r2SCAN+D3(BJ) predicts that Cu2ZnSiSSe3 [Cm, #8] (under biaxial strain of +0.8% in the (001) plane) has a cell volume per atom of 20.0 Å³ per atom.

LDA predicts that CaMnRhP2 [I-4m2, #119] (uniaxial strain ε = -1% along [100]) has a cell volume per atom of 14.6 Å³ per atom.

PBEsol predicts that Mg2CdZnTe4 [Pmm2, #25] has a cell volume per atom of 32.1 Å³ per atom.

MACE-MPA-0 (machine-learned potential) predicts that K3NaMoWO8 [P3m1, #156] (uniaxial strain ε = +1% along [11-20]) (remark: doubtful: the cells may differ in a second way, such as a distortion that only some of them made, so their differences needn't come from the stated change) has a cell volume per atom of 18.7 Å³ per atom.